| formula | space group | method | onset of direct absorption at 1 per μm [eV] | calculated onset above band gap [eV] | onset of direct absorption at 10 per μm [eV] | direct absorption at 589 nm [per μm] | efficiency of an ideal solar cell 0.5 μm thick by direct absorption [%] |
|---|---|---|---|---|---|---|---|
| Sr$_2$CeSnO$_6$ | #14 | r2SCAN shifted to the HSE06 gap | 4.63 | 0.34 | 4.70 | 0.00 | 0.0 |
| Na$_2$ZnSe$_2$ | #72 | r2SCAN shifted to the HSE06 gap | 2.93 | 0.05 | 3.89 | 0.00 | 5.4 |